crystal, symmetry, method, average distance between Pt and its 6 nearest neighbours [angstrom], average distance between Pd and its 6 nearest neighbours [angstrom]
monoclinic PdPtAs4, P2_1/c, r2SCAN meta-GGA, 2.511, 2.515